Computed values

- adsorbate-free Cu(111), Cl atom (bonded to C, and to Cu of the surface) of intact adsorbed CH3Cl, surface coverage 1.14 nm⁻²: r2SCAN+rVV10 Cl–C bond length 1.80 Å, adsorbate–surface Cl–Cu bond length 2.52 Å, height along the surface normal, measured from the adsorbate-free slab's topmost heavy atom 2.6 Å